Si(111) with every top Si atom bearing a single H, etch step (*Si)SiCl3 + HCl(g) → *SiH + SiCl4(g) (HCl breaking the last Si-Si back bond), 1.15 nm² cell / r²SCAN+rVV10 / Si-Cl separation at the saddle point (bond formed in the reaction): 2.59 angstrom / Si-H separation at the saddle point (bond formed in the reaction): 1.86 angstrom / r(Cl-H) at the TS, bond broken: 1.72 angstrom / Si-Si interatomic distance at the saddle point, a bond the reaction breaks: 2.75 angstrom / minimum possible magnitude of the TS imaginary frequency: 840 1/cm